Calculated properties

DFT-r2SCAN predicts that Sn₃O₄ (P2₁/c, #14) has an electronic permittivity by r2SCAN of 5.62.

DFT-r2SCAN predicts that Li₂BeH₄ (P2₁/c, #14) has an electronic permittivity by r2SCAN of 2.84.

DFT-r2SCAN gives B2 RbCl an electronic permittivity by r2SCAN of 2.58. Experimentally, RbCl (Fm-3m) has an electronic permittivity of 2.2 (low temperature).

DFT-r2SCAN gives Sc₄N₂S₃ (C2/c, #15) an electronic permittivity by r2SCAN of 7.54.

DFT-r2SCAN gives AgReO₄ (I4₁/amd, #141) an electronic permittivity by r2SCAN of 3.61.

DFT-r2SCAN predicts that ordered ZrBr₁.₅Cl₀.₅ (Pm, #6) has an electronic permittivity by r2SCAN of 10.41.

DFT-r2SCAN gives Zn3Ta2O8 (C2/c) an electronic permittivity by r2SCAN of 4.16.

DFT-r2SCAN predicts that NaSO3F·H2O (Cc) has an electronic permittivity by r2SCAN of 2.03.